Computed values

We ran SevenNet-l3i5 (machine-learned potential) on cubic WS2 (tungsten disulphide) (Pa-3, cubic) (pressure: 1 GPa) (remark: doubtful: it includes the strain energy of another functional's geometry) and found that its enthalpy relative to the trigonal prismatic (2H) structure is 684.6 meV/atom.